tetragonal Br7Cs2Hg2Rb (I4/mmm) by r2SCAN+rVV10 => formation energy -1.30 eV/atom
Tl2TcI4Cl2 (C2/m) by r2SCAN+rVV10 => formation energy -0.72 eV/atom
KNiPu2S4 (Cmcm) by r²SCAN => formation energy -1.73 eV/atom
AgPdBrF2 (Cmcm) by r²SCAN => formation energy -0.98 eV/atom
monoclinic Br5PSr4 (C2/m) by r2SCAN+rVV10 => formation energy -2.17 eV/atom
MoPd2Ge3 (Pmc21) by r²SCAN => formation energy -0.32 eV/atom
CrZnAl2 (I-4m2) by r²SCAN => formation energy -0.10 eV/atom
tetragonal FeNiP (P4/nmm) by r²SCAN => formation energy -0.41 eV/atom
orthorhombic Co2La3Si2 (Pbcm) by r²SCAN => formation energy -0.47 eV/atom
tetragonal CoCrMg30O32 (P4/mmm) by r2SCAN+U => formation energy -2.95 eV/atom
monoclinic Na2S6U2V (C2/m) by r²SCAN => formation energy -1.64 eV/atom
cubic B20InNi21 (Pm-3m) by r²SCAN => formation energy -0.24 eV/atom
hexagonal NiSc6Se2 (P-62m) by r²SCAN => formation energy -0.87 eV/atom
Ta3Nb4Au2 (C2/m) by r²SCAN => formation energy -0.03 eV/atom
monoclinic FeSc5 (C2/m) by r²SCAN => formation energy 0.05 eV/atom
orthorhombic K2LiPb4Rb (Cmcm) by r²SCAN => formation energy -0.38 eV/atom
Eu2Cu(SO4)2(OH)4 (P21/c) by r²SCAN => formation energy -1.80 eV/atom
orthorhombic PdTi4Zn3 (Pmma) by r²SCAN => formation energy -0.31 eV/atom
tetragonal MgPd6Y (P4/mmm) by r²SCAN => formation energy -0.66 eV/atom
rhombohedral ClCuPSm (R-3m) by r2SCAN+rVV10 => formation energy -1.55 eV/atom
orthorhombic AsSi3V12 (Pmmm) by r²SCAN => formation energy -0.52 eV/atom
triclinic C16H8Br4I3S12 (P-1) by r2SCAN+rVV10 => formation energy 0.16 eV/atom
tetragonal Al3MgY4 (P4/mmm) by r²SCAN => formation energy -0.38 eV/atom
orthorhombic AlGa6Zn (Amm2) by r²SCAN => formation energy 0.08 eV/atom